First-principles data

a BiOCl/ZrNBr van der Waals heterostructure was studied in r2SCAN+rVV10 with HSE06 band edges (remark: this method failed a lab check: barrier for holes), where its hole barrier from the lower sheet into the upper equals 1.20 eV. an YOI/BiOI van der Waals heterostructure was studied in r2SCAN+rVV10 with HSE06 band edges (remark: this method failed a lab check: barrier for holes), where its hole barrier from the lower sheet into the upper equals 0.0575 eV. P63/mmc MoTe2(0001) on I41/amd GdVO4(100) was studied in r2SCAN+rVV10 with HSE06 band edges (remark: 4f levels left out), where its valence offset (film less substrate) equals 3.27 eV and its conduction offset (film less substrate) equals 0.0153 eV. Within r2SCAN+rVV10 with HSE06 band edges, Fm-3m BaF2(110) on Pmn21 Cu2MgSiS4(010) is found to have a valence offset (film less substrate) of -3.63 eV and a conduction offset (film less substrate) of 2.09 eV.